DFT results

r²SCAN+SOC run on Ag4SnBi (space group No. 123) finished: formation energy = 0.1 eV atom⁻¹
PET-OMat-S (machine-learned potential) run on ordered MgSi0.5Ge0.5Sb2 (space group No. 82) finished: formation energy = 0.0 eV atom⁻¹
GGA-PBEsol run on LaNi2Ga2 (space group I4/mmm) finished: formation energy = -0.5 eV atom⁻¹
r²SCAN+SOC run on CaYTiPt2 (space group No. 119) finished: formation energy = -0.8 eV atom⁻¹
OFR2 run on KSbTe2 (space group No. 160) finished: formation energy = -0.5 eV atom⁻¹
GGA-PBEsol run on CuAgGa2Br8 (space group No. 5) finished: formation energy = -0.8 eV atom⁻¹
HSE run on In2Ga3NAs4 (space group No. 160) finished: formation energy = -0.2 eV atom⁻¹
SevenNet-0 (machine-learned potential) run on ordered Hg0.6Zn0.4Se0.4Te0.6 (space group No. 44) finished: formation energy = -0.4 eV atom⁻¹